Si(110):F (1 F per top Si), etch step (*Si)(*SiF)2SiF + H2O(g) → (*Si)(*SiF)SiF(OH) + *SiHF (H2O breaking the Si-Si chain bond), lateral cell size: 1.25 nm²
functional: HSE06-D3(BJ)//r2SCAN+rVV10 with a CCSD(T) cluster correction
remark: r2SCAN+rVV10 missed its lab check on barriers
activation barrier (from the adsorbed state): 3.32 eV
transition-state energy (relative to the separated reactants): 3.01 eV
reverse barrier: 3.13 eV

amorphous Al₂O₃ surface with an OH density of 7.2 nm⁻², reaction OH* + PhPO3H2 → C6H6O3P* + H2O (PhPO3H2 = phenylphosphonic acid), 1.11 nm² periodic slab model
functional: r2SCAN+rVV10
remark: this method missed its lab check on barriers; includes a surface proton's move; one patch of a glass that a learned potential made; the slab has a lower form
activation barrier (from the adsorbed state): 0.46 eV

bare molybdenum(110), reaction C2H5S* → C2H5* + S* at a full inhibitor layer of ethanethiol (bound by EtSH → C2H5S* + ½ H2; 5.9 per nm²), 1.54 nm² periodic slab model
functional: r2SCAN+rVV10
remark: this method missed its lab check on layers' densities and losses
activation barrier: 0.60 eV

amorphous TiO₂ (4.1 OH/nm²) after the reaction Ru(dmbd)(CO)₃ → Ru(dmbd)(CO)₂* + CO, reaction Ru(dmbd)(CO)2* + H2 → RuH(CO)2(dmbd·H)* (and then RuC8H12O2 leaves to the gas), 1.46 nm² periodic slab model
functional: rev-vdW-DF2//r2SCAN+rVV10
remark: not checked against measurements; a lower path may exist; one patch of a glass that a learned potential made; the saddle may be that of another motion
activation barrier (from the adsorbed state): 0.82 eV
transition-state energy (relative to the separated reactants): 0.63 eV

amorphous SiO₂ with 1.4 × 10¹⁴ free OH groups/cm², etch step (*O)2SiF2 + HCl(g) → (*O)SiClF2 + *OH (HCl breaking the Si-O back bond; once the site has reacted with 1 HF), attack on the 1.60 Å bond of the Si with pre-reaction bonds to F (1.58, 1.58 Å) and O (1.59, 1.60 Å), in a cell of 1.45 nm²
functional: HSE06-D3(BJ)//r2SCAN+rVV10
remark: r2SCAN+rVV10 missed its lab check on barriers; one patch of a glass that a learned potential made; one site of one small amorphous model; the surface is metastable, as it has a lower form
activation barrier (from the adsorbed state): 1.19 eV
transition-state energy (relative to the separated reactants): 0.85 eV
reverse barrier: 0.70 eV
overall barrier (largest rise from any state to a later one): 1.19 eV

clean Si(001) 2×1, reaction SnH4(g) → SnH3* + H* (dissociative adsorption) at neighbouring atoms of two dimers in one row (bare Ge and bare Ge), 2.36 nm² simulation cell
functional: HSE06-D3(BJ)//r2SCAN+rVV10
remark: r2SCAN+rVV10 missed its lab check on barriers; a barrierless path may exist; a state with two lone dangling bonds may have a lower, spin-polarized form
activation barrier (from the adsorbed state): 0.25 eV
transition-state energy (relative to the separated reactants): -0.46 eV
reverse barrier: 1.49 eV

TiN (100), bare, reaction MoO2Cl2 → MoO2Cl2* (between the inhibitors) at a full inhibitor layer of acetylacetone (enol) (bound by Hacac → C5H7O2* + ½ H2; 3.4 per nm²), less one molecule per cell,, 1.78 nm² periodic slab model
functional: rev-vdW-DF2//r2SCAN+rVV10
remark: not checked against measurements; the adsorbed precursor is ionized, so this holds only at about one per cell; the top may be a constrained point on the way into the layer
activation barrier (from the adsorbed state): 0.24 eV

fluorinated (1̄11) surface of monoclinic HfO₂ with 18.3 F atoms per nm², ligand transfer F* + Zn(C2H5)2 → C2H5* + ZnF(C2H5), which hands C2H5 to a top Hf atom (originally bonded to 5 F and 3 O), in-plane supercell area: 1.31 nm2
functional: HSE06-D3(BJ)//r2SCAN+rVV10
remark: r2SCAN+rVV10 missed its lab check on barriers; a higher saddle may lie on the way; the starting site has a lower form; the surface is metastable, as it has a lower form
activation barrier (from the adsorbed state): 0.11 eV
transition-state energy (relative to the separated reactants): -0.55 eV
reverse barrier (from the adsorbed products): 0.17 eV
overall barrier (largest rise from any state to a later one, desorption included): 1.67 eV

NH₂/NH-terminated β-Si₃N₄(0001) (6.0 NH₂/nm², 6.0 NH/nm²), etch step (*N)2(*NH)ZrF + HF(g) + H2O(g) → (*N)2ZrF2···*NH2 + H2O(g) (HF adding across the Zr-N back bond (to *NH), with H2O as the proton's relay; Zr in place of the reacting Si atom; the site also has a dative bond to *NH), lateral cell size: 1.50 nm²
functional: HSE06-D3(BJ)//r2SCAN+rVV10 with a ωB97M-V cluster correction
remark: r2SCAN+rVV10 missed its lab check on barriers
activation barrier (from the adsorbed state): 0.51 eV
transition-state energy (relative to the separated reactants): -0.73 eV
reverse barrier (from the adsorbed products): 1.30 eV

otherwise H-terminated GaN(0001), reaction H2(g) + C2H5* → H* + C2H6(g) (exchange with a surface group; the molecule's H atom bonds to the surface group's C atom, and the rest of the molecule stays on the surface) at a surface Ga atom, H coverage of 3/4 monolayer, adjacent Ga-H group, surface supercell of 1.05 nm²
functional: HSE06-D3(BJ)//r2SCAN+rVV10
remark: not checked against measurements
activation barrier (from the adsorbed state): 1.03 eV
transition-state energy (relative to the separated reactants): 0.78 eV
reverse barrier (from the adsorbed products): 1.33 eV
overall barrier (largest rise from any state to a later one, desorption included): 1.03 eV

Cu(100), with half a layer of Cl in fourfold hollows (c(2×2)), reaction BuSH → SBu* + H* (by S-H scission, on the surface's metal atoms; BuSH = butanethiol), 1.01 nm² periodic slab model
functional: optB88-vdW//r2SCAN+rVV10
remark: r2SCAN+rVV10 missed its lab check on barriers; other bonds change too
activation barrier (from the adsorbed state): 1.60 eV
transition-state energy (relative to the separated reactants): 1.06 eV

otherwise H-covered Ge(110), reaction Cl* + H* → HCl(g) (recombinative desorption) at two bonded surface atoms (Ge-Cl and Sn-H), 1.36 nm² cell
functional: HSE06-D3(BJ)//r2SCAN+rVV10
remark: r2SCAN+rVV10 missed its lab check on barriers
activation barrier: 1.85 eV
reverse barrier (from the adsorbed products): 0.46 eV

H-passivated Si(001)-(2×1) with one C atom immediately below the reaction site, reaction SiH4(g) + H* → SiH3* + H2(g) (exchange with a surface group; the molecule's Si atom gives one of its own H atoms to the leaving group, and takes the surface's) at a surface Si atom, 2.36 nm² simulation cell
functional: rev-vdW-DF2//r2SCAN+rVV10
remark: not checked against measurements
activation barrier (from the adsorbed state): 2.26 eV
transition-state energy (relative to the separated reactants): 2.05 eV
reverse barrier (from the adsorbed products): 2.25 eV
overall barrier (largest rise from any state to a later one, desorption included): 2.26 eV

bare ruthenium(0001), reaction CHO2* → CHO* + O* at a full inhibitor layer of HCOOH (bound by HCOOH → CHO2* + ½ H2; 7.6 per nm²), 1.57 nm² periodic slab model
functional: RPBE//r2SCAN+rVV10
remark: r2SCAN+rVV10 missed its lab check on layers' densities and losses; a higher saddle may lie on the way
activation barrier: 2.13 eV

(101̄4)-oriented CoCl₂ surface, ligand transfer Cl* + HCOOH → HCOO* + HCl, which hands HCOO to a top Co atom (originally bonded to 5 Cl), in-plane supercell area: 1.49 nm2
functional: HSE06-D3(BJ)//r2SCAN+rVV10
remark: r2SCAN+rVV10 missed its lab check on barriers
activation barrier (from the adsorbed state): 1.07 eV
transition-state energy (relative to the separated reactants): 0.25 eV
reverse barrier (from the adsorbed products): 0.06 eV
overall barrier (largest rise from any state to a later one, desorption included): 1.29 eV

Ge(111) surface covered with adsorbed hydrogen, reaction BCl3(g) + H* → BCl2* + HCl(g) (exchange with a surface group; the two bonds swap partners) at a surface Ge atom, 1.25 nm² simulation cell
functional: ωB97M-V//r2SCAN+rVV10
remark: not checked against measurements
activation barrier (from the adsorbed state): 1.49 eV
transition-state energy (relative to the separated reactants): 1.37 eV
reverse barrier (from the adsorbed products): 1.04 eV
overall barrier (largest rise from any state to a later one, desorption included): 1.49 eV

hydroxylated ZrO₂(1̄11) in the monoclinic phase, with 4.5 bridging OH/nm², reaction O-H* + SiMe3(NMe2) → O-SiMe3* + HNMe2 (SiMe3(NMe2) = (dimethylamino)trimethylsilane), 1.33 nm² periodic slab model
functional: r2SCAN+rVV10
remark: this method missed its lab check on barriers; includes a rearrangement of the surface
activation barrier (from the adsorbed state): 0.80 eV